Calculated properties

## T2-molybdenum borosilicide, r2SCAN-relaxed structure
r²SCAN + Boltzmann transport with a constant mean free path results
remark: this method missed its lab check; the bands' parts of the mean Hall coefficient nearly cancel, so unequal scattering could change even its sign
apparent charge-carrier density from the modulus of the mean Hall constant at 295 K: 13.2 ×10²² cm⁻³
Hall mobility at 295 K normalized to a 1 nm mean free path: 0.467 cm²/Vs

## amorphous mixed oxide of indium, gallium and zinc in the atomic proportions 2:1:2, O atom (of a hydroxyl; neighbours In at 2.08 Å (which has 4 O), In at 2.15 Å (6 O); H at 0.985 Å; 0.98 Å from the defect) at interstitial H (charge +1; as a hydroxyl; nearest metals Ga at 2.4 Å, In at 2.4 Å, In at 2.7 Å, Zn at 2.8 Å and Zn at 3.0 Å)
r²SCAN ΔSCF results
remark: a learned potential made the glass; without the cell's charged background, about 0.2 eV higher per unit of positive charge
O 1s binding energy relative to the average for oxygen in the defect-free film: 1.09 eV

## GaSb (F-43m), inclusion of four hexagonally stacked layers on (111), both faces together
LDA on r²SCAN geometries results
remark: not checked against measurements
fault energy per unit area: 98.2 mJ/m²

## ruthenium interstitial in amorphous Ru₅₀Zr₅₀, atom relaxed after insertion at the largest voids, unweighted mean over sites
DFT-r2SCAN results
remark: a learned potential made the glass
Bader charge of Ru at the transition state of the easiest hop: -1.18 e
Bader volume of Ru at the transition state of the easiest hop: 20.8 Å³
magnetic moment of Ru at the saddle point of the jump with the lowest migration barrier: 0.0 Bohr magnetons
distance from Ru to its nearest atom at the easiest hop's saddle: 2.50 Å